* gaseous TiCl2(NEt2), name: dichloro(diethylamido)titanium: binary-encounter-Bethe (BEB) theory on Hartree-Fock orbitals with an ωB97M-V threshold (remark: not checked against measurements; Hartree-Fock's electronic state may differ from DFT's) peak total electron-impact ionization cross section 21.5 Å², electron energy at the peak of the ionization cross section 76 eV
* gas-phase dissociative ionization e⁻ + AlBr3(SMe2) → AlBr3⁺ + Me2S + 2 e⁻: r2SCAN-D4//ωB97X-D3(BJ) (remark: not checked against measurements) thermochemical threshold energy at 0 K 11.51 eV
* PEt3 adsorbed on bare Cu(111), 0.67 intact molecules per nm²: rev-vdW-DF2 (remark: the same calculation in r2SCAN+rVV10 missed its lab check) adsorption energy (negative if bound) -1.65 eV
* an O vacancy with added 2 Cl near the interface of amorphous SiO2 on amorphous InGaZnO4, 0.8 Å into the amorphous InGaZnO4 from interface 1: HISS (remark: one site in one model; a lower structure may be missing; includes a wider rearrangement of the stack; not checked against measurements) passivation reaction energy (negative if exothermic) exchanging atoms with Cl2 molecules (Fermi level at mid-gap of amorphous InGaZnO4) 0.57 eV, passivation reaction energy (negative if exothermic) from 2 HCl, releasing H2 (Fermi level at mid-gap of amorphous InGaZnO4) 2.61 eV
* freestanding monolayer h-BN with Be substituted at the B site: HSE06 hybrid DFT (remark: such sites, shapes and spins missed their lab check) net spin moment (charge +1) 2 μB, distance from the Be atom to its nearest neighbour, N (charge +1) 1.56 Å, Bader charge of the Be atom (charge +1) 1.69 e, net spin moment (charge 0) 1 μB, distance from the Be atom to its nearest neighbour, N (charge 0) 1.54 Å, Bader charge of the Be atom (charge 0) 1.70 e
* the reaction Ti(CH3CH(CH3)O)4(NH)* → Ti(CH3CH(CH3)OH)(CH3CH(CH3)O)3N* on N/Ti-terminated TiN(100): optB88-vdW//rev-vdW-DF2 (remark: this method puts whole depositions too far uphill) reaction energy (each species adsorbed separately) 1.17 eV
* the gas-phase reaction Si(OtBu)4 + NH3 → Si(NH2)(OtBu)3 + tBuOH: ωB97M-V//PBE0-D3(BJ) (remark: not checked against measurements; the barrier from the reactants' complex may be much higher) activation enthalpy at 298 K (one step, from separated reactants) 164.3 kJ/mol, Gibbs energy of activation at 298 K and 1 bar (one step, from separated reactants) 211 kJ/mol, Gibbs energy of activation at 500 K and 1 bar (one step, from separated reactants) 242 kJ/mol, Gibbs energy of activation at 700 K and 1 bar (one step, from separated reactants) 272 kJ/mol
* p(2×2) asymmetric-dimer reconstruction of clean Si(100), surface Si atom (bonded to 3 Si, and to Si of the adsorbate; 0.4 Å below the adsorbate-free surface's top heavy atom; one of 2 alike) beside intact adsorbed SiH2, θ = 0.85 nm⁻²: r2SCAN+rVV10 shortest bond length Si-Si 2.35 Å, longest bond length Si-Si 2.43 Å, bond length Si-Si (to the adsorbate) 2.32 Å
* Rh3 adsorbed on the fluorinated α-Al2O3(0001) surface with 15.3 bridging F atoms per nm², best structure from the search, no reaction with the substrate: rev-vdW-DF2 (remark: the same calculation in r2SCAN+rVV10 missed its lab check) binding energy per atom against isolated adatoms (positive if bound) 2.31 eV, energy to detach one atom as an isolated adatom 3.51 eV, energy per atom relative to the bulk metal 3.68 eV, binding energy per atom against free atoms (positive if bound) 2.43 eV
* monoclinic HfO2, interstitial Ni atom (Ni_i), charge +2, atom: Hf with 7 O at 2.04 to 2.20 Å, 3.0 Å from the defect: PBEsol ΔSCF on r2SCAN geometries (remark: such values missed their lab check, which had only other elements; the frozen core may make Hf's shifts 10 to 20% too large) core-level Hf 4f binding-energy shift (relative to the perfect crystal) 0.58 eV
* alpha-quartz SiO2, Zr on the Si site complexed with a vacancy on the Si sublattice (Zr_Si–V_Si), charge -1, spin 1/2, about C1 symmetry, nucleus: Si with 4 O at 1.59 to 1.71 Å, 2.43 Å from the atom with the most spin: HSE06 hybrid DFT net spin on the atom (in its Voronoi cell) 0.004 electrons, net s spin on the atom (in its PAW sphere) -0.001 electrons, net p spin on the atom (in its PAW sphere) -0.001 electrons, net d spin on the atom (in its PAW sphere) 0.002 electrons
* amorphous In-Ga-Zn oxide (In:Ga:Zn = 10:1:1), H atom (of a hydroxyl; nearest O at 0.976 and 1.89 Å; its O has Ga at 1.89 Å (which has 5 O), In at 2.18 Å (5 O)) at interstitial H (charge -1; as a hydroxyl; nearest metals Zn at 2.3 Å, Ga at 2.4 Å, In at 2.6 Å, In at 2.6 Å and In at 2.9 Å): HSE06 on r2SCAN geometries (remark: such values missed their lab check, which had only other elements; a learned potential made the glass; it may ionize in a larger cell; metals trap two of the electrons, and in HSE06 such forms are almost never as stable as charge +1; includes a lasting rearrangement of the glass) quadrupole coupling C_Q of ²H 0.260 MHz, field-gradient asymmetry η 0.09